According to DFT-r2SCAN, Th2GeN2Se2 (space group R-3m) has a net magnetization of 0.00 μ_B/atom. According to r2SCAN+rVV10, TiSnO$_4$ (space group Pc, monoclinic) has a net magnetization of 0.00 μ_B/atom. According to DFT-r2SCAN, LiMg$_2$TcN$_4$ (space group Pmn2$_1$, orthorhombic) has a net magnetization of 0.00 μ_B/atom. According to DFT-HSE06, Ra$_2$BiSbO$_6$ (space group Fm$\bar{3}$m, cubic) has a net magnetization of 0.00 μ_B/atom. At the optB86b-vdW level, Tl$_3$In$_2$Cl$_7$ (space group R3, rhombohedral) shows a net magnetization of 0.00 μ_B/atom. At the DFT-r2SCAN level, CrP$_2$ (space group Cmc2$_1$, orthorhombic) shows a net magnetization of 0.00 μ_B/atom. According to DFT-HSE06, NaAuO$_2$ (space group Pmna, orthorhombic) has a net magnetization of 0.00 μ_B/atom. At the DFT-r2SCAN level, NaTh$_2$ScBi$_4$ (space group R$\bar{3}$m, rhombohedral) shows a net magnetization of 0.00 μ_B/atom. At the DFT-r2SCAN level, Li$_2$Hg$_3$PbBi$_4$ (space group P4/mmm, tetragonal) shows a net magnetization of 0.00 μ_B/atom. According to r2SCAN+D4, HgF·H$_2$O (space group Cmmm, orthorhombic) has a net magnetization of 0.00 μ_B/atom. At the r2SCAN+rVV10 level, Cs$_2$LiRhF$_6$ (space group Fm$\bar{3}$m, cubic) shows a net magnetization of 0.00 μ_B/atom. At the DFT-r2SCAN level, TbSiBO$_5$ (space group P2$_1$/c, monoclinic) (remark: 4f moments left out) shows a net magnetization of 0.00 μ_B/atom. At the DFT-r2SCAN level, Re$_2$BeSi (space group Fm$\bar{3}$m, cubic) shows a net magnetization of 0.00 μ_B/atom. At the DFT-r2SCAN level, NiCr$_2$Se$_3$S (space group Cm, monoclinic) shows a net magnetization of 0.00 μ_B/atom. At the r2SCAN+rVV10 level, Na$_4$Zr$_3$S$_{14}$ (space group C2/c, monoclinic) shows a net magnetization of 0.00 μ_B/atom. At the DFT-r2SCAN level, YCoBN (space group P4/nmm, tetragonal) shows a net magnetization of 0.00 μ_B/atom. At the DFT-PBE level, Na4HgTlSb (space group R3m) shows a net magnetization of 0.00 μ_B/atom. At the r2SCAN+rVV10 level, KBa$_2$Pt$_3$Sb$_3$ (space group P6$_3$/mcm, hexagonal) shows a net magnetization of 0.00 μ_B/atom. At the DFT-PBEsol level, V$_3$CoSi$_4$ (space group R3, rhombohedral) shows a net magnetization of 0.00 μ_B/atom. At the DFT-r2SCAN level, FeNbN$_2$ (space group P6$_3$/mmc, hexagonal) shows a net magnetization of 0.00 μ_B/atom. At the r2SCAN+D4 level, TeI (space group C2/m, monoclinic) shows a net magnetization of 0.00 μ_B/atom. According to DFT-r2SCAN, MnAg2P2 (space group P-3m1) has a net magnetization of 0.67 μ_B/atom. At the DFT-r2SCAN level, Sr2CdAs2 (space group Cmc21) shows a net magnetization of 0.00 μ_B/atom. According to DFT-HSE06, LaAcO$_2$Te (space group Cmcm, orthorhombic) has a net magnetization of 0.00 μ_B/atom.